According to DFT (r2SCAN), a Ga atom (bonded to 4 O; 3.50 Å from the defect) at interstitial H (charge -1; as a hydroxyl; nearest metals Ga at 2.4 Å, Zn at 2.5 Å, Zn at 2.5 Å, Zn at 2.9 Å and Ga at 3.1 Å) in amorphous InGaZnO4 of low density (5.53 g/cm³) (remark: such values missed their lab check; a learned potential made the glass; it may ionize in a larger cell; metals trap two of the electrons, and in HSE06 such forms are almost never as stable as charge +1; includes a lasting rearrangement of the glass) has a quadrupole coupling C_Q of ⁷¹Ga of 15.9 MHz and a field-gradient asymmetry η of 0.76.